| formula | space group | system | theory | energy relative to the unstrained cell [meV/atom] | mean in-plane stress, positive in tension [GPa] |
|---|---|---|---|---|---|
| GeSi2N4 | Cc | (001) biaxial strain, ε = -2.25% | PBEsol | 17.05 | -12.08 |